Calculated properties

When the (001) lithium peroxide surface (space group Pnma) (9.2 Å film) is calculated with r2SCAN+rVV10, the electron affinity is 2.0 eV.

When substitutional Ta in fcc titanium (1 in 27) is calculated with MS2, the density of states within about 0.4 eV of the Fermi energy is 1.571 states/eV per atom.

We ran DFT-HSE06 on the (11-20) Sc<sub>4</sub>ZnC<sub>2</sub>Bi surface (space group P-6m2) (8.4 Å film) and found that its calculated band gap is 0.0 eV.

When Sn<sub>6</sub>B<sub>3</sub>O<sub>9</sub>BrCl<sub>2</sub> (space group R3) is calculated with DFT-r2SCAN, the mean atomic volume is 19 Å³ per atom.

We ran rev-vdW-DF2 on a sheet of NbWTe4 (space group Cm) (1 layer) and found that its work function Φ is 5.2 eV.

When the (100) lithium metazirconate surface (space group Cmmm) (4.2 Å film) is calculated with DFT (LDA), the electron affinity is 1.7 eV.

We ran DFT-HSE06 on Ga<sub>2</sub>Mg<sub>5</sub>Bi (space group I4/mmm) (remark: doubtful) and found that its density of states within about 0.4 eV of the Fermi energy is 0.372 states/eV per atom.

When Sn substituting for Ge (6-fold site) in LaOsGe3 (space group I4mm) (6.67% Sn) is calculated with DFT-r2SCAN, the lattice parameter a is 4.474 Å, the length of lattice vector c is 10.26 Å, the mean distance between the dopant and its 2 nearest neighbours is 2.602 Å and the per-atom volume change ΔV/V<sub>0</sub> is 1.775 %.

When the (100) NiTaO<sub>4</sub> surface (space group I4<sub>1</sub>md) (9.8 Å film) is calculated with HISS, the magnetic moment per atom is 0.2 μB/atom.

When the (010) lithium orthotantalate surface (space group C2/m) (4.6 Å film) is calculated with DFT-HSE06, the mean nearest-neighbour (NN) spacing is 1.866 Å, the film thickness measured between the outermost atomic centers is 4.529 Å and the shortest interatomic distance is 1.778 Å.

We ran DFT-HSE06 on Pt<sub>3</sub>AuSb<sub>8</sub> (space group R-3) and found that its density of states within about 0.4 eV of the Fermi energy is 0.255 states/eV per atom.

When a slab model of the (110) surface of NbCu<sub>2</sub> (about 10 Å thick ({100} on the underlying cubic axes)) is calculated with DFT-HSE06, the calculated band gap is 0.0 eV.

We ran DFT-HSE06 on the (11-20) surface of MgCuP (space group P63mc) (9.9 Å film) (remark: doubtful: the cells may differ in a second way, such as a distortion that only some of them made, so their differences needn't come from the stated change) and found that its ionization energy is 4.3 eV.

We ran r2SCAN+rVV10 on Ir at the Ru position in CaRuBN (space group P4/nmm) (25% Ir) and found that its density of states within about 0.4 eV of the Fermi energy is 0.419 states/eV per atom.

We ran OFR2 on NbMo<sub>3</sub>Se<sub>6</sub>Te<sub>2</sub> (space group P3m1) and found that its density of states within about 0.4 eV of the Fermi energy is 0.258 states/eV per atom.

We ran DFT-PBEsol on NiPt<sub>7</sub>Al<sub>4</sub> (space group Pm) and found that its polycrystalline longitudinal sound velocity is 4.546 km/s, its speed of sound (shear waves, polycrystal) is 2.088 km/s and its Debye temperature from elastic wave velocities is 290.2 K.

When the (110) VGeO<sub>4</sub> surface (space group I4<sub>1</sub>md) (4.4 Å film) is calculated with WC, the maximum spin magnetic moment on a single atom is 0.900 μB.

When Cu at the Ni position (next to 4 Mo and 8 Pt) in MoPt<sub>4</sub>Ni<sub>3</sub> (space group C2/m) (1 in 12) is calculated with DFT-PBEsol (remark: doubtful: it relaxed to a cell whose proportions differ from the given one's by over 8%), the density of states within about 0.4 eV of the Fermi energy is 1.342 states/eV per atom, the spin polarization near the Fermi level is -8.06 %, the total spin moment m<sub>s</sub> of the cell is 2.08 μB and the maximum spin magnetic moment on a single atom is 0.231 μB.

When Ge at the As position in Cu<sub>3</sub>AsTe<sub>4</sub> (space group I-42m) (1 in 4) is calculated with DFT-r2SCAN, the lattice parameter a is 5.969 Å, the length of lattice vector c is 11.86 Å, the mean distance between the dopant and its 4 nearest neighbours is 2.644 Å and the per-atom volume change ΔV/V<sub>0</sub> is -0.409 %.

We ran WC on BaSrPt (space group F-43m) and found that its calculated occupied-unoccupied gap is 0.000 eV.

We ran DFT-PBEsol on the (001) Ir<sub>2</sub>NiO<sub>6</sub> surface (space group P4<sub>2</sub>/mnm) (13.9 Å film) and found that its mean nearest-neighbour (NN) spacing is 1.876 Å, its film thickness measured between the outermost atomic centers is 13.74 Å and its shortest interatomic distance is 1.748 Å.

We ran OFR2 on ZrTi2Re8Al (space group P3m1) and found that its density of states within about 0.4 eV of the Fermi energy is 0.788 states/eV per atom.

When Ag at the Au position in YAu<sub>4</sub> (space group C2/m) (1 in 24) is calculated with optB88-vdW, the density of states within about 0.4 eV of the Fermi energy is 0.283 states/eV per atom.

When a neutral Bi vacancy defect (site 3 of 3) in Ba<sub>2</sub>CaPd<sub>3</sub>Bi<sub>4</sub> (space group P-4m2) (30-atom cell) is calculated with HISS, the density of states within about 0.4 eV of the Fermi energy is 0.388 states/eV per atom.

When Ni6InPdSn3Sb (space group Pmm2) is calculated with PET-OMat-S (machine-learned potential), the speed of sound (shear waves, polycrystal) is 2.171 km/s and the Debye temperature from elastic wave velocities is 282.7 K.

We ran DFT-r2SCAN on CaAgAl<sub>6</sub> (space group P4/mmm) and found that its density of states within about 0.4 eV of the Fermi energy is 0.226 states/eV per atom.

We ran MS2 on Sr<sub>3</sub>Ta<sub>2</sub>O<sub>8</sub> (space group R-3m) and found that its ΔH<sub>f</sub> is -3.0 eV atom⁻¹.

We ran DFT-PBEsol on CsAsH (space group C2/m) and found that its calculated minimum vertical band gap is 0.517 eV.

When Fe at the Cr position in HfCrN (space group P4/nmm) (1 in 8) is calculated with DFT-r2SCAN (remark: doubtful: the cells may be in different spin or electronic states, so their differences needn't come from the stated change), the ΔE<sub>sub</sub> is -1.2 eV.

We ran DFT-HSE06 on Ni at the Ru position in Ta<sub>2</sub>RuCo<sub>5</sub> (space group Cmmm) (1 in 4) and found that its ΔE<sub>sub</sub> is 0.0 eV.

We ran vdW-DF2 on Cs2RbFeF6 (space group Fm-3m) (remark: doubtful: the result may have an error that comes from the set-up or the analysis) and found that its calculated maximum bandgap in the neighbourhood of the Fermi energy is 1.560 eV.

We ran DFT-PBEsol on a neutral Au vacancy defect (13-fold site) in Au<sub>4</sub>Ag<sub>3</sub>Al (space group P4/mmm) (32-atom cell) and found that its density of states within about 0.4 eV of the Fermi energy is 0.283 states/eV per atom.